With optB88-vdW//rev-vdW-DF2, we obtain for [CH3][N]1[SiH]2[N]([CH3])[C]12[CH3] adsorbed on Ni/Si-terminated NiSi(010) (axes b < a < c) (remark: the same calculation in rev-vdW-DF2 missed its lab check; a pose with a barely broken bond is lower; some starts fell apart, so it may be short-lived) an E_ad (negative = bound) of -3.21 eV and a formation energy relative to CH4(g), NH3(g), SiH4(g) and H2(g) of 2.10 eV.
With HSE06 hybrid DFT, we obtain for interstitial H near the Ge(001)/Al2O3 interface (5.8 Å into the amorphous Al2O3 from interface 2, the lower (001) face of Ge against Al2O3, bonded to 1 O at charge +1, bonded to 2 Al at charge -1) (remark: one site in one model; its depth differs with its charge) a net spin polarization N↑ − N↓ in charge state -1 of 0.00 μB, a distance from the H atom to its nearest bonded neighbor, Al, in the -1 charge state of 1.821 angstrom and an IAO atomic charge of H for the defect in charge state -1 of -0.24 e.
Calculations on an O atom (bonded to 2 Ga and 1 Zn; 2.88 Å from the defect) at an O vacancy holding two H (charge +2; as one H on metal and a hydroxyl; the missing O was bonded to 2 Ga and 1 Zn; nearest metals Ga at 1.8 Å, Zn at 2.2 Å, Ga at 2.9 Å, Zn at 3.1 Å and Ga at 3.2 Å) in non-crystalline Ga-Zn oxide of metal composition Ga:Zn = 1:1 with LAK on r²SCAN geometries (remark: such values missed their lab check; a learned potential made the glass) yield a ¹⁷O C_Q of 5.61 MHz.
Calculations on Ge-site Au impurity at the 90-degree Shockley partial dislocation in Ge [Fd-3m] (Burgers vector 1/6⟨112⟩, line along ⟨110⟩, glide plane (111), core structure: glide set, with the double-period reconstruction, one defect per 16.1 Å of line) with r2SCAN meta-GGA yield an Au nearest-neighbour distance at the dislocation core (q = -1) of 2.44 angstrom, a Löwdin charge on Au at the dislocation core in charge state -1 of 0.70 e, a distance of the lowest-energy site from the dislocation core centre, charge state -1 of 1.0 angstrom and a Voronoi excess volume, before segregation, of its most favourable core site at charge -1 of 2.6 %.
Calculations on B on Si's site next to O on N's site in Si2N2O [Cmc21] (charge +1, spin 1/2, about C1 symmetry, nucleus: B with 1 O at 1.35 Å and 2 N at 1.44 to 1.55 Å, part of the defect, 1.55 Å from the atom with the most spin) with HSE06 hybrid DFT (remark: in a test radical the isotropic part was over 25% off the all-electron value) yield a boron-11 hyperfine tensor eigenvalue closest to zero of -16.7 MHz, an intermediate-magnitude principal value of A(¹¹B) of -23.5 MHz, a ¹¹B hyperfine tensor eigenvalue of largest magnitude of -26.7 MHz and a core-polarization contribution to the ¹¹B isotropic hyperfine coupling constant of 1.95 MHz.
Calculations on (Mg, Ta):HfO2, antipolar orthorhombic Pbca, Mg/(all cations) = 6.25%, Ta/(all cations) = 12.5% (stress-free, one quasi-random Hf26Ta4Mg2O64 cell) with r²SCAN+rVV10 yield an ECN of Ta of 6.6, a mean bond distance of Ta to its bonded neighbours of 2.044 angstrom, an ECN of Hf of 6.8, a mean bond distance of Hf to its bonded neighbours of 2.128 angstrom, an ECN of Mg of 6.4 and a mean bond distance of Mg to its bonded neighbours of 2.162 angstrom.
With harmonic transition-state theory on optB88-vdW//rev-vdW-DF2, we obtain for the reaction Zr(cyclo[C(CH2)CHCHCHCH])* → Zr* + cyclo[C(CH2)CHCHCHCH]* on Al-terminated D023-ZrAl3(110) (remark: the same calculation in rev-vdW-DF2 missed its lab check on barriers; a much lower path may exist) a log10(k_f/s⁻¹) at 200 °C of -13.1, a log10(k_f/s⁻¹) at 300 °C of -8.6, a log10(k_f/s⁻¹) at 400 °C of -5.4 and a log10 k_b (s⁻¹ per site, unit coverages) at 300 °C of 7.6.
Calculations on gaseous SnMe3(CH2Ph) (name: (benzyl)trimethyltin) with G0W0@ωB97X-D3(BJ)//ωB97X-D3(BJ) yield an ionisation energy of occupied level 1, counted from the highest, degenerate levels grouped of 8.2 eV.
Calculations on a Si atom (in SiH3; bonded to 3 H, and to O of the surface) of reacted Si2H6 (split into SiH3 (on O) and SiH3 (on La)) on bare hexagonal La2O3(0001) (coverage 0.83 per nm²) with r²SCAN ΔSCF on r²SCAN+rVV10 geometries (remark: its lab check passed, but had no case like this; other products may be lower; a little less sure, as it converged slowly) yield a Si 2p3/2 binding energy (referenced to the vacuum level of the adsorbate-free surface, calibrated to one measured line) of 105.83 eV.
Calculations on an intermediate in the gas-phase ligand-exchange reaction NbBr5 + BCl3 → NbBr4Cl + BBrCl2 (singlet, with both the old and the new bonds) with r²SCAN-D4//ωB97X-D3(BJ) (remark: not checked against measurements) yield a relative enthalpy at 298 K (vs. separated reactants) of 11.9 kJ/mol.
Calculations on rhenium atoms randomly occupying ruthenium lattice sites in Ru [P63/mmc] (25.0 per 100 lattice sites) with LDA on PBEsol geometries yield a density of states at the Fermi level of 0.77 states/(eV atom).
Calculations on Si2H6* dissociation into SiH3SiH2* and H* on Si-terminated TaSi2(10-12) with 9.2 preadsorbed Cl atoms per nm² (1.53 nm² cell) with harmonic transition-state theory on r²SCAN+rVV10//rev-vdW-DF2 (remark: the same calculation in rev-vdW-DF2 missed its lab check on clean surfaces' barriers; the layer has a lower arrangement that the search missed; the surface itself rearranges; counts from the reactant's rearranged layer; the top may be too high, as its layer is in a higher form than the reactant's; may include a further rebuilding of the surface; the layer is metastable; no saddle was found on the path) yield a log10 γ (reaction probability per gas-phase collision with the surface, no blocking by the layer, 300 °C) of -16.3.
With r2SCAN meta-GGA, we obtain for a defect pair of nitrogen substituting for oxygen and a vacancy on the yttrium sublattice in cubic Y2O3 (charge +4, C1 symmetry, local vibrational mode: the 2nd highest of 6) (remark: its lab check passed, but had no case like this) a harmonic frequency ω of 1356 cm^-1 and a harmonic vibrational frequency with the defect's ¹⁴N replaced by ¹⁵N of 1324 cm^-1.
Calculations on the band of the O-C stretch of CH3 bonded to O (the lower in wavenumber of 2 such; one mode per cell) at the reacting site after the step O-Hf(OMe)3* → O-HfH(OMe)2* + H2C=O (earlier: Hf(OMe)4 monomer binds at O-H and loses OMe as MeOH) on low-cristobalite SiO2(101) (single-silanol coverage: 4.9 nm⁻²) (1.6 nm² cell) with rev-vdW-DF2 (remark: the product may have lower forms) yield an average length of the stretching bonds of 1.437 angstrom.
Calculations on an O atom (bonded to 2 In and 1 Ga; to 3 In and 1 Ga without the defect; 2.75 Å from the defect) at an O vacancy (charge +2; the missing O was bonded to 2 In and 1 Ga; nearest metals Ga at 2.0 Å, In at 2.0 Å, In at 2.5 Å, In at 3.4 Å and In at 3.4 Å) in amorphous In-Ga oxide (In:Ga = 2:1) with r2SCAN meta-GGA (remark: such values missed their lab check; a learned potential made the glass) yield a ¹⁷O C_Q of 5.54 MHz and an EFG asymmetry parameter η of 0.06.
Calculations on a Ge DB (Ge_2Si back-bonded) near SiO2/relaxed Si0.25Ge0.75(001) (0.5 Å into the Si0.25Ge0.75 from interface 2, total charge 0, reaction: Ge• + HCl → Ge-Cl + H) with HISS (remark: one path at one site in one model; the released atom ends up bonded, not free; an end point may not be fully relaxed; the path dips below its start; the reactants have a lower arrangement; not checked against measurements) yield a reaction energy (negative = exothermic) of -0.88 eV.
Calculations on gaseous Y(NCO)3⁻ (doublet, anion of: tris(isocyanato)yttrium) with ωB97X-D3(BJ) yield a net atomic charge of yttrium in the Hirshfeld scheme of 0.52 e, a Hirshfeld charge on each isocyanato ligand of -0.51 e, an unpaired spin population on yttrium from Hirshfeld analysis of 0.92 and a Hirshfeld spin population on each isocyanato ligand of 0.03.
Calculations on a metal with a share of the trapped electrons at interstitial H (charge -1; with two electrons trapped on metals) in a-InGaZnO (In:Ga:Zn = 1:1:4) with HSE06 on r²SCAN geometries (remark: such values missed their lab check; a learned potential made the glass; most sites may ionize in a larger cell; some sites aren't minima in HSE06; some sites include a lasting rearrangement of the glass; most sites are probably less stable than at charge +1) yield an average absolute value of e²qQ/h (C_Q) for ⁷¹Ga at 5 such sites occupied by gallium of 24.2 MHz, a minimum absolute ⁷¹Ga quadrupolar coupling constant C_Q among 5 sites where that atom is Ga of 11.8 MHz, an absolute ⁷¹Ga C_Q (highest of 5 sites where that metal is Ga) of 37.8 MHz and a 1σ spread in the absolute ⁷¹Ga quadrupole coupling constant C_Q across 5 sites where the atom is Ga of 10.1 MHz.
Calculations on an O atom (bonded to 1 In and 3 Zn at 1.95 to 2.19 Å) in non-crystalline In-Zn oxide of metal composition In:Zn = 2:1 (defect-free, quenched sample 4) with r²SCAN with semicore states (remark: such values missed their lab check; a learned potential made the glass) yield a ¹⁷O C_Q of 3.28 MHz.
Calculations on the titanium interstitial in Al2MgO4 spinel with DD-RSH-CAM (remark: a lower state may be missing; a further charge may be stable; this method missed its lab check) yield a maximum stable charge state of 4 e and a lowest thermodynamically stable charge state of -2 e.
With HSE06 ΔSCF, we obtain for an O atom (bonded to 3 Zn at 1.92 to 2.09 Å and 1 In at 2.10 Å; 2.9 Å from the defect's centre; 0.2 Å into the amorphous InGaZnO4 from the interface) at an O vacancy with added F (charge +1; 0.9 Å into the amorphous InGaZnO4 from the interface) in a stack of a-HfO2/a-InGaZnO4 stack (remark: atoms' shifts narrowly missed their lab check; one small model of the interface; includes a wider rearrangement of the stack) an O 1s core-level shift relative to the same atom in the defect-free structure of 0.76 eV.
Calculations on an O atom (bonded to 3 Al at 1.84 to 2.27 Å and 1 Pt at 2.12 Å; 2.5 Å into the amorphous Al2O3 from the electrode's outer plane) in a stack of amorphous Al2O3 between Pt(111) electrodes with LAK ΔSCF on r²SCAN geometries (remark: atoms' shifts narrowly missed their lab check; one small model of the interface; the oxide's binding energies are probably too high) yield a Fermi-level-referenced O 1s binding energy (calibrated with one measured line) of 529.48 eV.
With RPBE, we obtain for C diffusion along the coincidence-site-lattice interface between Cu(111) and Mo(110) (matched at 10:8 surface cells, rotated by 5.3°, Mo strained by 0.3% and -1.7%) (remark: the same calculation in r2SCAN missed its lab check; an idealized interface) a segregation energy referenced to the solute's lowest-energy site in bulk Cu (negative values favor segregation) of -2.09 eV.
With DD-r²SCAN, we obtain for N on O's site in anatase TiO2 [I41/amd] (net spin 1 μB at charge +6 and 0 μB at charge +5, in a metastable form at charge +5) (remark: it has rearranged away from the named sites; one charge is never the lowest (negative U); an unsure charge correction; such values missed their lab check) a reorganisation energy λ for q = +6, starting at the q = +5 equilibrium geometry of 1.66 eV, a S (q = +6, from the q = +5 geometry) of 43, an effective vibrational quantum ħΩ at charge +6 along the generalized coordinate Q between charge states +6 and +5 of 35 meV, a reorganisation energy λ for q = +5, starting at the q = +6 equilibrium geometry of 1.86 eV, a S (q = +5, from the q = +6 geometry) of 40 and an effective vibrational quantum ħΩ at charge +5 along the generalized coordinate Q between charge states +6 and +5 of 43 meV.